Calculated properties

crystal	case	method	remark	Arrhenius activation energy of the gaseous product's desorption step, 250 °C [eV]	log10(k_des/s⁻¹) of the gaseous product at 250 °C
methylated amorphous SiO2 with 2.8 Si-CH3/nm² and 1.4 OH/nm² (model of SiOCH)	reaction OH* + BuNH2 → C4H10N* + H2O (BuNH2 = butylamine), 1.45 nm² slab cell, gas phase at 10 Pa	transition-state theory on rev-vdW-DF2//r²SCAN+rVV10	not checked against measurements; one patch of a glass that a learned potential made; the slab may have a lower form	0.28	12.3